DFT results

1. Ga<sub>4</sub>RhLaGe<sub>2</sub> (P4/mmm, tetragonal): r²SCAN shear modulus 30.7 GPa, E 83.1 GPa, negative ratio of transverse to axial strain 0.35, D<sub>calc</sub> 7.28 g/cm3, bulk modulus 93.9 GPa, universal anisotropy 0.39
2. TmTb<sub>3</sub>K<sub>4</sub>Se<sub>8</sub> (R-3m, rhombohedral): r2SCAN+rVV10 energy separation ΔE to the next valence band 0.00 eV
3. La<sub>6</sub>As<sub>2</sub>P<sub>3</sub>Te (C2/m, monoclinic): r2SCAN+rVV10 CIELAB lightness L* 63, CIE 1976 a* coordinate 2, b* -1, C*<sub>ab</sub> 3
4. Rb2Au2TiS4 (P42/mcm): r2SCAN+rVV10 rubidium 4p occupation number per atom 6.0, occupied Rb 4p band center relative to the valence band maximum -11.48 eV, gold 5d occupation number per atom 9.6, occupied Au 5d band center relative to the valence band maximum -3.99 eV, titanium 3d occupation number per atom 2.8, occupied Ti 3d band center relative to the valence band maximum -3.06 eV
5. U<sub>2</sub>MgRb<sub>2</sub>Se<sub>6</sub> (C2/m, monoclinic): r2SCAN+rVV10 calculated band gap 0.00 eV
6. PbGa2O4 (Ama2): r²SCAN Ga–O nearest-neighbor distance 1.83 Å, Pb–O nearest-neighbor distance 2.27 Å
7. selenium (C2/m, monoclinic): r2SCAN+rVV10 E<sub>f</sub> 0.09 eV atom⁻¹ [experimental value: Se (amorphous): formation enthalpy 5 kJ/mol, or 0.052 eV/atom (relative to trigonal Se)]
8. FeMg<sub>30</sub>CaO<sub>32</sub> (P4/mmm, tetragonal): r2SCAN+U energy above the hull (EAH) 19 meV/atom, D<sub>calc</sub> 3.66 g/cm3
9. C<sub>10</sub>H<sub>8</sub>Br<sub>2</sub>Cl<sub>2</sub>CuN<sub>2</sub> (P2<sub>1</sub>/c, monoclinic): r2SCAN+rVV10 saturation magnetic polarisation J<sub>s</sub> 0.035 T
10. Cu<sub>2</sub>Mn<sub>2</sub>Ca<sub>3</sub>As<sub>4</sub> (P-3m1, trigonal): r2SCAN shifted to the HSE06 gap calculated absorption threshold measured from the band-gap energy 1.05 eV, photon energy at which the direct absorption coefficient reaches 10 μm⁻¹ 2.20 eV, direct optical absorption coefficient α at λ = 589 nm 8.0 per μm, ideal PCE at 0.5 μm absorber thickness (direct transitions only) 5.6 %
11. LaCu2P2 (P-3m1): r²SCAN average imaginary part of the interband relative permittivity (800–2500 nm) 11
12. DySnF7 (P21): r²SCAN volume 14.8 Å³/atom